Calculated properties

formula; symmetry; case; theory; remark; result
monoclinic HfO2(001) between TaC(001) electrodes; -; "O atom (bonded to 3 Hf at 2.11 to 2.25 Å and 1 Ta at 2.23 Å; 3.8 Å from the defect's centre; 2.2 Å into the monoclinic HfO2(001) from the electrode's outer plane) at an O vacancy (2.1 Å into the monoclinic HfO2(001) from the electrode's outer plane) in a stack"; r2SCAN ΔSCF; "atoms' shifts narrowly missed their lab check; one small model of the interface; the stack has a lower, rebuilt form; atoms move off their sites; the oxide's binding energies are probably too high"; O 1s CEBE (zero at EF, scale calibrated to one measured line) 531.22 eV
H-terminated Si(111) (one H per surface Si atom); -; etch step (*Si)GeI3 + H2O(g) → *SiH + GeI3(OH)(g) (H2O breaking the last Ge-Si back bond), 1.15 nm² cell; HSE06-D3(BJ)//r2SCAN+rVV10 with a ωB97M-V cluster correction; not checked against measurements; "adsorption energy E_ads before reaction (negative = exothermic) -0.22 eV; overall reaction energy (isolated reactants to isolated products) 0.76 eV; energy of the adsorbed products relative to the separated reactants 0.22 eV; desorption energy of the gas-phase product 0.54 eV"
monoclinic HfO2; -; C_O-W_Hf, charge +1, spin 1/2, on the O site with 4 Hf at a mean 2.20 Å, about C1 symmetry, nucleus: Hf with 6 O at 2.02 to 2.29 Å and 1 C at 2.33 Å, 2.33 Å from the atom with the most spin; DD-PBE0 on HSE06 geometries; this charge is never the stable one; spin density integrated over the atom's Voronoi cell 0.019 electrons
bare NiO(100) surface; -; etch step SF4(g) → F (on 1 Ni) + SF3 (on 2 Ni and 1 O), with the surface's Ni-O parted (SF4 breaking its S-F bond), 1.38 nm² cell; HSE06-D3(BJ)//r2SCAN+rVV10; "not checked against measurements; no Hubbard U"; energy change from the separated reactants to the product -0.45 eV
Br-substituted CdTe (F-43m, 1.56% Br occupancy on the Te site, 2.3×10²⁰ cm⁻³); -; periodic array of neutral dopants, at the undoped r2SCAN+rVV10 lattice, no spin-orbit coupling; LAK on r2SCAN geometries; not checked against measurements; cell volume times rms matrix element of the dopant potential between conduction states separated by 0.42 Å⁻¹ and lying 0.82 eV from the band edge 210 eV Å³
Pt2Al3; P-3m1; substrate-free layer, 1.06 nm thick, parallel to the (01-12) plane, 15 atomic layers, 300 K, current along [2-1-10]; PBEsol + non-self-consistent spin-orbit coupling on rescaled r2SCAN geometries; not checked against measurements; "Sharvin conductance per width GSh/W at a Fermi-level offset of -0.2 eV 7.41 G₀/nm; Sharvin conductance per width GSh/W at a Fermi-level offset of -0.1 eV 7.15 G₀/nm; Sharvin conductance per width GSh/W at a Fermi-level offset of +0.1 eV 5.95 G₀/nm; Sharvin conductance per width GSh/W at a Fermi-level offset of +0.2 eV 5.39 G₀/nm"
heavily doped InGaZnO4 (R3m) in which 3.1×10²¹ antimony atoms per cm³ replace 25% of the zinc atoms; -; crystal with Ga and Zn in separate layers, periodic array of neutral dopants, at the undoped r2SCAN lattice, site symmetry 1, no spin-orbit coupling; HSE06 on r2SCAN geometries; "not checked against measurements; the host is distorted throughout the cell; another form is close in energy, and other methods may prefer it"; "ΔEC on doping (host-core aligned) 0.484 eV; fraction of spectral weight preserved at the conduction band edge 62 %; Sb contribution to the conduction band minimum 13 %"
first transition state of HF-mediated Si-N bond cleavage in Si(NH2)2(OH)-NH2 (silicon nitride cluster) with H3PO4 present, in water; -; "3 further explicit waters, etchant at 1 mol/L, its parts already together, associative path; at this point: Si-F forms and H transfer"; ωB97M-V/SMD//B3LYP-D4; -; "Wiberg bond index of the Si–N bond to the leaving group 0.85; intrinsic atomic orbital partial charge on the central silicon atom 1.81 e; intrinsic atomic orbital (IAO) charge of the departing nitrogen -1.05 e; Wiberg bond index of the forming Si–F bond 0.13"
Al(C2H5)3 adsorbed on Al/Rh-terminated RhAl(110) precovered with 3.0 CH2CHCH2 per nm²; -; 1.01 nm² cell; optB88-vdW//rev-vdW-DF2; "the same calculation in rev-vdW-DF2 missed its lab check on clean surfaces; it may split as it lands"; "adsorption energy E_ads (negative = bound) -1.20 eV; shift in adsorption energy vs. the clean surface (positive if weaker) 0.52 eV"
a-InGaZnO (In:Ga:Zn = 1:1:2); -; "Zn atom (bonded to 4 O; 2.82 Å from the defect) at an O vacancy (charge 0; the missing O was bonded to 1 In and 2 Zn; nearest metals Zn at 1.6 Å, Zn at 1.6 Å, In at 2.1 Å, Zn at 2.8 Å and In at 3.0 Å)"; r2SCAN; "such values missed their lab check; a learned potential made the glass"; "C_Q(⁶⁷Zn) 16.2 MHz; asymmetry ηQ of the quadrupole coupling tensor 0.40"
Br-exchanged Ge(110):H (one H per top Ge atom) with 8.8 H per nm² converted to Br; -; removal of one surface atom as GeBr2(g), 1.36 nm² cell; HSE06//r2SCAN+rVV10; "not checked against measurements; a rebuilt layer, which a real surface needn't reach; an upper bound"; E_rem, lowest value among the sites found, any ligands sourced from the surface 2.13 eV
reaction Co(acac)* + H* → Co* + Hacac* on Co/Si-terminated CoSi2(110); -; Hacac: acetylacetone (enol), acac: acetylacetonate; RPBE//rev-vdW-DF2; "the saddle is only one stage's, and another may be higher; DFT didn't follow the whole path"; activation barrier from reactants adsorbed at infinite separation 1.42 eV